Computed values

Calculations on KSrCuH4 (space group P21/m) with r2SCAN meta-GGA yield a formation energy per atom of -0.42 eV/atom. With r2SCAN meta-GGA, we obtain for Li₂PaPd₅ (space group I4/mmm) a mean Bader charge on lithium atoms of 0.85 e, a mean Bader charge on protactinium atoms of 1.73 e and a mean Bader charge on palladium atoms of -0.68 e. Calculations on α-Sm2S3 (space group Pnma) with r2SCAN meta-GGA yield an electron effective mass of 0.40 m₀. Calculations on Cu₂Ag₃Au₃ (space group Immm) with r2SCAN meta-GGA yield a real part of the relative permittivity at 633 nm of -12 and an imaginary part of the relative permittivity at 633 nm of 3.7.